Computed values

## Ge(110), with one H on each top Ge atom, after replacing 0.7 H per nm² by Br, removal of one surface atom as GeBr(g), 1.36 nm² cell
HSE06//r²SCAN+rVV10 results
remark: not checked against measurements; an upper bound
E_removal (easiest site found, any ligands from the surface): 4.36 eV